| formula | space group | functional | mean Bader basin volume (Ti) [Å³] | mean Bader basin volume (Al) [Å³] | mean Bader basin volume (N) [Å³] |
|---|---|---|---|---|---|
| cubic Ti3AlN | Pm-3m, No. 221 | r²SCAN | 11.5 | 23.4 | 11.6 |